Simulation summary

TaMoFe4 (P-3m1) by r²SCAN → abs(m$_{spin}$) on Ta (SOC) 0.34 Bohr magnetons, abs(m$_{spin}$) on Mo (SOC) 0.24 Bohr magnetons, net spin magnetisation including spin-orbit coupling 9.58 μB per formula unit